Computed values

| Formula | Symmetry | Case | Theory | Remark | Result |
|---|---|---|---|---|---|
| zincblende SeZn | - | Cr incorporated on the Zn sublattice (Cr_Zn), net spin moment: 3 μB for charge +1, 4 μB for charge 0 | r²SCAN | from an extrapolated curve; such barriers missed their lab check, and real ones can be far lower | classical capture barrier from the configuration-coordinate curves (electron capture at charge +1) 1.04 eV; classical capture barrier from the configuration-coordinate curves (hole capture at charge 0) 0.06 eV |
| Pd(111) (clean surface) | - | O atom (in O2; bonded to O, and to Pd of the surface) of reacted O3 (split into O2 (on Pd) and O (on Pd)), adsorbate coverage of 0.95 per nm² | r2SCAN ΔSCF on r2SCAN+rVV10 geometries | other products may be lower | core-level O 1s binding energy (from the Fermi level, calibrated to one measured line) 530.55 eV |
| gaseous SbO2 | - | name: antimony dioxide | binary-encounter-Bethe (BEB) theory on G0W0 levels//ωB97X-D3(BJ) | not checked against measurements | total electron-impact ionization cross section at 100 eV 7.23 Å²; total electron-impact ionization cross section at 200 eV 5.91 Å²; total electron-impact ionization cross section at 500 eV 3.55 Å²; total electron-impact ionization cross section at 1000 eV 2.17 Å² |
| rearranged OH-terminated amorphous SiO₂ after adsorption of 5.5 HCl/nm² | - | removal of one surface atom as SiCl4(g), periodic surface cell, 1.45 nm² in area | HSE06//r2SCAN+rVV10 | not checked against measurements; a rebuilt layer, which a real surface needn't reach; an upper bound; one patch of a glass that a learned potential made | removal energy (at the easiest site found, with any ligands taken from the surface) 1.03 eV |
| gaseous Cr(C20H30Si) (C20H30Si has SMILES Cc1c(C)c(C)[c-]([Si](C)(C)[c-]2c(C)c(C)c(C)c2C)c1C) | - | from the crystal structure (P-1, Z = 4, primitive cell) | rev-vdW-DF2 | - | dipole moment 1.56 D; mean Cr-C bond length 2.149 Å |
| aqueous Sc-O scission with the HF/H₃O⁺ pair as the etchant (ScCl₂(H₂O)-OSc(OH)₂(H₂O) cluster for Sc₂O₃) | - | 3 extra explicit H2O, [etchant] = 1 M (pre-associated), not the lowest path found, metal first coordinates the incoming group | r2SCAN-D4/SMD//B3LYP-D4 | this method missed its lab check; the metal has fewer neighbors than in many solids, so may react far more easily than its film; the metal may hold too few waters; ωB97M-V's barriers on metals are below measured ones; forms with a further bridge, which can be much lower, were left out | Gibbs energy barrier at 25 °C (largest rise from the reactants or any minimum reached first) 50.7 kJ/mol |
| solid Os(C5Me5)H5 | - | molecules packed in space group P21212, Z(primitive) = 4 | rev-vdW-DF2 | this method missed its lab check on differences between like compounds; this functional's sublimation energies depend on the pseudopotentials | static sublimation energy (no vibrations) 96.4 kJ/mol; sublimation enthalpy at 298 K 90.8 kJ/mol; energy to separate the crystal into unrelaxed molecules 99.1 kJ/mol; energy change of a free molecule on relaxing from its shape in the crystal -2.7 kJ/mol |
| Al3Ni | Pnma | interstitial C next to a vacancy of Ni | r²SCAN | a host atom left its site as it relaxed; another form has nearly the same energy | relaxation volume (192-site supercell) 0.5 Å³; distance from the defect atom to the nearest Al atom 1.97 Å; distance from the C defect atom to the center of the vacant site 1.84 Å |
| an O vacancy with added H near the interface of SiO2 on Si(001) (model 3) | - | 0.3 Å into the Si from interface 1 | HSE06 | one site in one model; not checked against measurements | binding energy (positive if bound) relative to a free H atom (charge 0 before and after) 1.69 eV; binding energy (positive if bound) relative to a free H atom (Fermi level at the VBM of Si) 2.51 eV; binding energy (positive if bound) relative to a free H atom (Fermi level at mid-gap of Si) 1.95 eV; binding energy (positive if bound) relative to a free H atom (Fermi level at the CBM of Si) 2.09 eV |
| the aqueous cleavage of the Si-Si bond of SiH2(OH)-SiH3 (a cluster model of silicon) by water (helped by NH3) | - | 3 further explicit waters, etchant at 1 mol/L, associative path | ωB97M-V/SMD//B3LYP-D4 | this method missed its lab check; the change with temperature is unreliable | Gibbs energy barrier at 80 °C (largest rise from the reactants or any minimum reached first) 63.3 kJ/mol; log10 of the Eyring rate per bond in s⁻¹ (80 °C, 1 mol/L of etchant) 3.5 |
| hexagonal Os | P6₃/mmc | F interstitial migration, highest-energy TS for 3D migration, F neighbors: 4 Os | r²SCAN | - | Bader charge of F -0.71 e; Bader volume of F 6.3 Å³ |
| intermediate in the gas-phase ligand metathesis WH₃F₃ + BH₃ → WH₄F₂ + BH₂F | - | on the singlet surface, new bonds made with the old ones still present | PBE0-D3(BJ)//ωB97X-D3(BJ) | not checked against measurements | enthalpy at 298 K relative to the separated reactants -109.3 kJ/mol |
| chlorine substituted on an Si site at the coincidence interface of tetragonal MoSi₂(110) with TiN(001) | - | solute on an Si site 1.3 Å from the interface, one per 1.06 nm², 6:12 cell match, 1.7° rotation, TiN strain 2.7% and -3.8% | r²SCAN | not checked against measurements; an idealized interface, with no sites tried inside the TiN | segregation energy from a substitutional site in bulk MoSi2 (negative if bound) -2.34 eV |
| B4 OZn | - | vacancy–Cu complex (V_O–Cu_Zn), charge 0, spin 1/2, about Cs symmetry, nucleus: Zn with 4 O at 1.96 to 2.00 Å, 3.22 Å from the atom with the most spin, mean of 2 alike | r2SCAN on HSE06 geometries | this charge is never the stable one | quadrupole coupling eQVzz/h of ⁶⁷Zn -5.15 MHz; net spin on the atom (in its Voronoi cell) 0.004 electrons |
| bare MgO(100) modified by 2:1 Cl-for-O replacement (5.7/nm²) | - | recoil ejection of MgCl from the surface, kick along the outward normal to the group MgCl as a whole with ligands that it shared with its neighbours, which has 5 Mg-Cl and 1 Cl-Mg bonds to the surface and whose Mg lies 1.42 Å below the highest atom, 1.41 nm² cell at 0 K, one trajectory after a recoil of 7.92 eV, the departing fragment being the kicked atoms with any ligands that hung on them, less any that have broken away | r2SCAN molecular dynamics | - | greatest force pulling the departing fragment back 2.36 eV/Å; rise of the departing fragment at the greatest force 3.66 Å |
| Ru(0001) (clean) | - | band of the symmetric C-H stretch of CH3 bonded to Si (one mode per cell) at the reacting site after the step SiHMe3 → SiMe3* + H*, computational cell 1.0 nm² in area | rev-vdW-DF2 | the product may have lower forms | mean length of the stretching bonds 1.104 Å |